Calculated properties

formation of NiH(SH)(CO)₃ from Ni(CO)₃ and H₂S by gas-phase oxidative addition | ωB97X-D3(BJ) (remark: a species has a lower, rearranged form) | d(S–H) of the broken bond in the product: 3.71 angstrom | MBO of the broken S–H bond in the product: 0.07 | r(Ni–S) for the bond formed in the product: 2.25 angstrom | Mayer bond order between the newly bonded Ni and S atoms in the product: 0.87 | r(Ni–H) for the bond formed in the product: 1.45 angstrom | Mayer bond order between the newly bonded Ni and H atoms in the product: 0.76